Computed values

r2SCAN meta-GGA gives Li2BaZn2O4 (C2/m) a calculated min. direct gap of 3.03 eV.

HSE06 hybrid DFT predicts that Au2CdSiTe4 (I-4, tetragonal) has a calculated min. direct gap of 0.56 eV.